DFT results

Ag diffusion in bulk hcp Ru was studied in r²SCAN (remark: this method missed its lab check), where its energy difference between substitutional Ag and the most stable state of Ag there equals 0.00 eV and its energy of the Ag_Ru–V_Ru pair relative to the most stable Ag state there equals 2.43 eV.
Within r²SCAN, Ag diffusion in bulk Rh (remark: this method missed its lab check) is found to have an energy difference between substitutional Ag and the most stable state of Ag there of 0.00 eV and an energy of the Ag_Rh–V_Rh pair relative to the most stable Ag state there of 1.62 eV.
volume diffusion of Ag in BCC Mo was studied in r²SCAN (remark: this method missed its lab check), where its energy difference between substitutional Ag and the most stable state of Ag there equals 0.00 eV and its energy of the Ag_Mo–V_Mo pair relative to the most stable Ag state there equals 2.56 eV.